CaAu₅Ge₂ in Immm, #71 | GGA-PBEsol (remark: without LO-TO splitting) | highest zone-center phonon: 231 cm-1
AlTi2C in Cmmm | r²SCAN | density of states within about 0.2 eV of the Fermi level: 0.715 states/eV per atom | mean Fermi velocity: 2.836 10⁵ m/s
BaSrSnS₄ in I4mm, #107 | HSE | density: 4.163 g/cm³ | mean distance to the nearest neighbour: 2.635 Å | lattice constant a: 4.985 Å | lattice constant c: 15.15 Å | mean distance from the Sn site to its 6 nearest neighbours: 2.501 Å
CrPt6Bi in P4/mmm | PET-OMat-S (machine-learned potential) | formation energy: -0.12 eV/atom